PdAu2Sb4 (space group C2/m)
functional: r2SCAN
resistivity times mean free path along worst axis: 20.0 ×10⁻¹⁶ Ω m²

BaMg3Al2 (space group C2/m)
functional: r2SCAN
resistivity times mean free path along worst axis: 39.3 ×10⁻¹⁶ Ω m²

MgZn3Ga (space group P21/m)
functional: r2SCAN
resistivity times mean free path along worst axis: 22.5 ×10⁻¹⁶ Ω m²

Ce2NiS4 (space group P21/m)
functional: r2SCAN
resistivity times mean free path along worst axis: 428 ×10⁻¹⁶ Ω m²
spin polarisation of current: -72 %

Zr2CoRh (space group Pmc21)
functional: r2SCAN
resistivity times mean free path along worst axis: 35.4 ×10⁻¹⁶ Ω m²

NbOsB (space group Pbam)
functional: r2SCAN
resistivity times mean free path along worst axis: 58.7 ×10⁻¹⁶ Ω m²

FeRh4Zn2Ge (space group P4/mmm)
functional: r2SCAN
resistivity times mean free path along worst axis: 25.9 ×10⁻¹⁶ Ω m²
spin polarisation of current: 39 %

TaNb6Ru5 (space group Cmmm)
functional: r2SCAN
resistivity times mean free path along worst axis: 15.8 ×10⁻¹⁶ Ω m²
spin polarisation of current: 3 %

MnNi5Zn2 (space group I4/mmm)
functional: r2SCAN
resistivity times mean free path along worst axis: 19.6 ×10⁻¹⁶ Ω m²

AgBi4S7 (space group Cm)
functional: r²SCAN+rVV10
resistivity times mean free path along worst axis: 206 ×10⁻¹⁶ Ω m²

Cu2MnAlTe4 (space group I-42m)
functional: r²SCAN+rVV10
resistivity times mean free path along worst axis: 38.8 ×10⁻¹⁶ Ω m²
spin polarisation of current: 100 %

Sc4Zn2In5 (space group P2/m)
functional: r2SCAN
resistivity times mean free path along worst axis: 23.2 ×10⁻¹⁶ Ω m²
spin polarisation of current: -10 %

Hf2Ni5Cu2 (space group C2/m)
functional: r2SCAN
resistivity times mean free path along worst axis: 27.6 ×10⁻¹⁶ Ω m²

Y6C2I7 (space group C2/m)
functional: r²SCAN+rVV10
resistivity times mean free path along worst axis: 649 ×10⁻¹⁶ Ω m²
spin polarisation of current: -55 %

Hf2CoPdCu2Al2 (space group P-4m2)
functional: r2SCAN
resistivity times mean free path along worst axis: 30.0 ×10⁻¹⁶ Ω m²

TlCuTe (space group P-6m2)
functional: r²SCAN+rVV10
resistivity times mean free path along worst axis: 192 ×10⁻¹⁶ Ω m²